DFT results

Formula & Space group & System & Theory & Remark & Result \\
\hline
tantalum(III) nitride(10-10) surface & P-62m, #189 & 7.5-Å-thick slab & PBEsol & - & specific surface energy 2.98 J/m² \\
ordered AgIn0.5Ga0.5Te2 & I-4, #82 & Ge_Ga center, 1 in every 4 substituted & PBE+D3 & doubtful & total spin moment per cell 0.461 Bohr magnetons; maximum spin magnetic moment on a single atom 0.089 Bohr magnetons \\
HgZnSe2 & P3m1 & - & PBEsol & without LO-TO splitting & maximum zone-center phonon frequency (no LO-TO splitting) 207 cm^-1 \\
defect stannite zinc gallium sulfide(101) surface & - & 9.3-Å-thick slab & HSE06+D4 & - & CBM depth below vacuum 3.80 eV \\